DFT results

Task: estimate the r2SCAN meta-GGA result for tetragonal Sr₂MgZnN (strontium magnesium zinc nitride) in P4/mmm.
Answer: density of states within about 0.4 eV of the Fermi level 0.659 states/eV per atom